With rVV10, we obtain for C22H14N2O2S (No. 15) (+0.8% biaxial strain in the (100) plane) (remark: doubtful) an average electron effective mass of 4.12 m_e.
Calculations on KHgN3O6 (No. 146) with PBEsol+U yield an average electron effective mass of 0.44 m_e.
Calculations on Cs2AgRhCl6 (Fm-3m) (on the lattice of Rb2AgRhCl6) with OFR2 yield an average electron effective mass of 0.44 m_e.
With TASK, we obtain for layered hexagonal MgMoN2 (+1% uniaxial strain along [11-20], other dimensions held) an average electron effective mass of 0.56 m_e.